Calculated properties

Cd6ZnS2Se5 in R3m, In substituting for Cd (site 1 of 6), 1 in 24 | r2SCAN | substitution energy E_sub 0.9 eV
La2CuAl6Si4 in R-3m, Ca substituting for La, 1 in 8 | r2SCAN | substitution energy E_sub 0.5 eV
MgLa2Zn in P4/mmm, Hf substituting for La, 1 in 16 | PET-OMat-S (machine-learned potential) | substitution energy E_sub 1.2 eV
Ru2MoZr3Si3 in Cm, #8, Hf dopant on a Zr site (Hf_{Zr}) (site 1 of 2), 1/9 substitution | HSE06 | substitution energy E_sub 0.1 eV
MgSeO4 (magnesium selenate) in I-4, #82, S dopant on a Se site (S_{Se}), 1/8 substitution | HSE06 | substitution energy E_sub -3.5 eV
HfTiS2Se2 in C2/m, N substituting for S, 1 in 12 | HSE06+D3(BJ) | substitution energy E_sub 1.6 eV
orthorhombic magnesium germanium nitride in Pna21, #33, Au dopant on a Mg site (Au_{Mg}), 1/8 substitution | r2SCAN | substitution energy E_sub 5.7 eV
CaZnTeO5 in C2/c, Cd substituting for Zn, 1 in 4 | PBEsol | substitution energy E_sub 1.4 eV
Al2GaPSb2 in Cm, #8, Si dopant on a P site (Si_{P}), 1/6 substitution | PBEsol | substitution energy E_sub 1.6 eV
Ni9Ge2As in P4/mmm, #123, Si dopant on a Ge site (Si_{Ge}), 1/8 substitution | r2SCAN | substitution energy E_sub -0.7 eV
Cd3MgS3Te in Cm, #8, Bi dopant on a Te site (Bi_{Te}) (next to 3 Cd and 1 Mg), 1/4 substitution | WC (remark: doubtful: it includes the strain energy of another functional's geometry) | substitution energy E_sub 1.8 eV
Ti6Pt7Al16 in Fm-3m, Ga substituting for Al (13-fold site), 1 in 16 | rVV10 (remark: doubtful: it includes the strain energy of another functional's geometry) | substitution energy E_sub 0.6 eV
SrPdSi3 in I4mm, Ge substituting for Si (5-fold site), 1 in 27 | PBEsol | substitution energy E_sub 0.0 eV
wolframite-type scandium tantalate, H dopant on an O site (H_{O}) (next to 2 Sc and 1 Ta), 1/16 substitution | PBEsol | substitution energy E_sub 5.7 eV
c-boron nitride, Sn dopant on a B site (Sn_{B}), 1/27 substitution | MACE-MPA-0 (machine-learned potential) | substitution energy E_sub 10.6 eV
GaV2C MAX phase, Fe dopant on a Ga site (Fe_{Ga}), 1/8 substitution | MACE-MPA-0 (machine-learned potential) | substitution energy E_sub 1.4 eV